{"compound": "parallel bilayer of GaSe-type AlTe on InSe in AbbA BccB stacking", "system": "sites labeled bottom to top, uppercase for anions and lowercase for cations, strained to the same lattice parameter", "method": "rev-vdW-DF2", "remark": "not checked against measurements", "calculated electronic band gap [eV]": 0.97}
{"compound": "zb-AlN supercell whose cation sublattice is 4.17% calcium and whose anion sublattice is 4.17% oxygen", "system": "zero external stress, random alloy modelled by one Al₄₆Ca₂N₄₆O₂ SQS", "method": "LDA", "remark": "the same calculation in HSE06 missed its lab check", "calculated electronic band gap (counting any defect levels) [eV]": 2.68}
{"compound": "ZrO₂:Al,Si (P21/c monoclinic), Al on 6.25% and Si on 3.12% of cation sites, compensating vacancies on 1.56% of O sites", "system": "zero external stress, random alloy modelled by one Zr₂₉Al₂SiO₆₃ SQS", "method": "HSE06", "remark": "not checked against measurements", "calculated electronic band gap (counting any defect levels) [eV]": 5.47}
{"compound": "aluminum–scandium co-doped tetragonal Hf₀.₅Zr₀.₅O₂ (P42/nmc), on 6.25% and 6.25% of cation sites respectively, with 3.12% of O sites vacant as compensation", "system": "zero external stress, random alloy modelled by one Hf₁₄Zr₁₄Al₂Sc₂O₆₂ SQS", "method": "HSE06", "remark": "not checked against measurements; the tetragonal cell is distorted, and is tetragonal only on average", "calculated electronic band gap (counting any defect levels) [eV]": 5.70}
{"compound": "tetragonal Hf₀.₅Zr₀.₅O₂ (P42/nmc) with cation sites 6.25% occupied by Ge and O sites 3.12% vacant, uncompensated", "system": "zero external stress, random alloy modelled by one Hf₁₅Zr₁₅Ge₂O₆₂ SQS", "method": "HSE06 on r2SCAN+rVV10 geometries", "remark": "not checked against measurements", "calculated electronic band gap (counting any defect levels) [eV]": 3.98}
{"compound": "rock salt Al0.67Sc0.33N with Y on 8.33% of the cation sites", "system": "stress-free, one quasi-random Al28Sc16Y4N48 cell", "method": "HSE06 on r2SCAN+rVV10 geometries", "remark": "this method missed its lab check", "calculated electronic band gap (counting any defect levels) [eV]": 2.13}
{"compound": "180° wall with an (010) wall plane in the polar o-phase (Pca2_1) of HfO₂", "system": "tetragonal motif and polar-layer registry both preserved, strains εaa = 0% and εbb = -3% transverse to the polarization", "method": "r2SCAN+rVV10", "remark": "not checked against measurements", "calculated electronic band gap (of a single domain, on the supercell's k-mesh) [eV]": 4.93, "calculated electronic band gap (with the walls, on the supercell's k-mesh) [eV]": 4.85, "valence band maximum referenced to the monodomain VBM [eV]": 0.12, "CBM shift with respect to the single domain [eV]": 0.04}
{"compound": "boron and lutetium co-doped AlN, rocksalt phase, at 8.33% and 8.33% of the cation sites, respectively", "system": "zero external stress, random alloy modelled by one Al₄₀B₄Lu₄N₄₈ SQS", "method": "LDA", "remark": "the same calculation in HSE06 missed its lab check", "calculated electronic band gap (counting any defect levels) [eV]": 3.09}
{"compound": "polar orthorhombic ZrO₂ (space group Pca2₁)", "system": "(011) film, biaxial in-plane strain of +3%", "method": "r2SCAN", "remark": "not checked against measurements", "calculated electronic band gap [eV]": 4.44}
{"compound": "charge-compensated Lu-doped tetragonal HfO₂ (P42/nmc) with Lu on 12.5% of cation sites and vacancies on 3.12% of O sites", "system": "zero external stress, random alloy modelled by one Hf₂₈Lu₄O₆₂ SQS", "method": "r2SCAN", "remark": "not checked against measurements; the tetragonal cell is distorted, and is tetragonal only on average", "calculated electronic band gap (counting any defect levels) [eV]": 4.68}
{"compound": "wurtzite GaN with Ca on 4.17% of the cation sites and Hf on 4.17% of the cation sites", "system": "stress-free, one quasi-random Ga44Ca2Hf2N48 cell", "method": "LDA", "remark": "the same calculation in HSE06 missed its lab check", "calculated electronic band gap (counting any defect levels) [eV]": 2.00}
{"compound": "RP-phase Ba₃Ti₂O₇", "system": "(001) film at +2% biaxial strain, space group Fmm2", "method": "PBEsol", "remark": "not checked against measurements", "calculated electronic band gap [eV]": 2.48}
{"compound": "wurtzite-type AlN with boron substituted on 4.17% of the cation sites", "system": "(0001) layer biaxially strained by -1%, one Al₄₆B₂N₄₈ quasirandom cell, no configurational averaging", "method": "HSE06 on r2SCAN+rVV10 geometries", "remark": "this method missed its lab check", "calculated electronic band gap (counting any defect levels) [eV]": 5.87}
{"compound": "zinc- and tantalum-codoped wurtzite AlN, with 8.33% and 4.17% of cation sites occupied, respectively", "system": "zero external stress, random alloy modelled by one Al₄₂Zn₄Ta₂N₄₈ SQS", "method": "PBEsol", "remark": "the same calculation in HSE06 missed its lab check", "calculated electronic band gap (counting any defect levels) [eV]": 2.77}
{"compound": "antipolar orthorhombic (Pbca) HfO₂ doped with 3.12 cat.% Ba, charge-compensated by oxygen vacancies on 1.56% of the O sites", "system": "in-plane lattice fixed to the polar phase's (111) plane at -2% biaxial strain, most stable orientation of this phase, one Hf₃₁BaO₆₃ special quasirandom structure", "method": "PBEsol", "remark": "not checked against measurements", "calculated electronic band gap (counting any defect levels) [eV]": 4.08}
{"compound": "magnesium- and tantalum-codoped wurtzite AlN, with 25% and 12.5% of cation sites occupied, respectively", "system": "(0001) film, 0% biaxial strain, Al₃₀Mg₁₂Ta₆N₄₈ SQS cell, homogeneous polarization switching via the h-BN-like structure", "method": "HSE06 on r2SCAN+rVV10 geometries", "calculated electronic band gap (at the transition state) [eV]": 1.59}
{"compound": "polar orthorhombic (Pca21) HfO₂ with Sm on 6.25% of the cation sites and compensating vacancies on 1.56% of the O sites", "system": "zero external stress, random alloy modelled by one Hf₃₀Sm₂O₆₃ SQS", "method": "r2SCAN+rVV10", "remark": "not checked against measurements; 4f levels left out", "calculated electronic band gap (counting any defect levels) [eV]": 3.82}
{"compound": "polar orthorhombic (Pca21) ZrO2 with Ge on 6.25% of the cation sites", "system": "clamped to the polar phase's (001) plane at -2% biaxial strain, in its own lowest orientation, one quasi-random Zr30Ge2O64 cell", "method": "HSE06 on r2SCAN+rVV10 geometries", "remark": "not checked against measurements", "calculated electronic band gap (counting any defect levels) [eV]": 5.37}
{"compound": "planar-constrained hexagonal h-ZnO with 8.33% of the cations replaced by Li and 8.33% by Ga", "system": "zero external stress, random alloy modelled by one Zn₄₀Li₄Ga₄O₄₈ SQS", "method": "HSE06 on r2SCAN+rVV10 geometries", "remark": "this method missed its lab check", "calculated electronic band gap (counting any defect levels) [eV]": 2.51}
{"compound": "HfO₂ (Pca2₁) doped with Si at 6.25% of the cation sublattice", "system": "(111) layer biaxially strained by +1%, one Hf₃₀Si₂O₆₄ quasirandom cell, no configurational averaging", "method": "r2SCAN+rVV10", "remark": "not checked against measurements", "calculated electronic band gap (counting any defect levels) [eV]": 4.90}
{"compound": "bulk w-Al₀.₆₇Sc₀.₃₃N", "system": "ordered alloy with zigzag chains of the rarer cation, at -1% biaxial strain in its (0001) plane", "method": "TASK on r2SCAN+rVV10 geometries", "remark": "not checked against measurements", "calculated electronic band gap [eV]": 4.07}
{"compound": "polar Pca2₁ ZrO₂ with cation-site fractions of 3.12% Ga and 3.12% Ta", "system": "zero external stress, one special quasi-random Zr₃₀GaTaO₆₄ cell, domain-wall-free switching with interchange of the spacer and polar layers", "method": "HSE06 on r2SCAN+rVV10 geometries", "remark": "the band's highest image may be no saddle; another path to the same state is lower", "calculated electronic band gap (at the transition state) [eV]": 5.82}
{"compound": "polar orthorhombic (Pca21) Hf₀.₅Zr₀.₅O₂ with Lu on 6.25% of the cation sites and compensating vacancies on 1.56% of the O sites", "system": "(111) layer biaxially strained by 0%, one Hf₁₅Zr₁₅Lu₂O₆₃ quasirandom cell, no configurational averaging", "method": "r2SCAN+rVV10", "remark": "not checked against measurements", "calculated electronic band gap (counting any defect levels) [eV]": 3.79}
{"compound": "Al-doped ferroelectric orthorhombic HfO₂ (Pca2_1, 12.5% of cation sites) with charge-compensating vacancies on 3.12% of the O sites and the dopants successively filling adjacent cation planes perpendicular to the a axis", "system": "lowest unconstrained ferroelectric switching pathway identified for 32 f.u., Hf₂₈Al₄O₆₂ supercell, zero external stress", "method": "HSE06 on r2SCAN+rVV10 geometries", "calculated electronic band gap (at the transition state) [eV]": 5.93}